{"formula": "YPt2Au3", "sg": "P-62m", "xc": "r2SCAN", "magnetic moment per atom [μ_B/atom]": 0.0}
{"formula": "Ca2ZrO4", "sg": "Pbam", "case": "temperature: 300, mass of: Ca, mass: 137.3", "xc": "Boltzmann equation in r2SCAN, with Ca's mass set to 137.3", "r2SCAN Boltzmann-transport lattice thermal conductivity κ_lat at room temperature, averaged over x, y and z, with the mass of one element artificially changed [W/(m·K)]": 7.18, "largest eigenvalue of κ_lat (r2SCAN, phonon BTE, T = 300 K, one element's mass altered) [W/(m·K)]": 10.05, "lowest directional κ_L at room temperature (r2SCAN, phonon BTE, mass of one element altered) [W/(m·K)]": 5.68, "ratio of maximum to minimum directional lattice thermal conductivity at room temperature from the Boltzmann transport equation with r2SCAN and an altered atomic mass for one element": 1.77, "direction-averaged κ_L at room temperature without isotope scattering (r2SCAN phonon BTE, modified atomic mass for one element) [W/(m·K)]": 7.29, "r²SCAN BTE mode-averaged phonon linewidth normalized by frequency at room temperature with mass substitution on one element [%]": 2.49}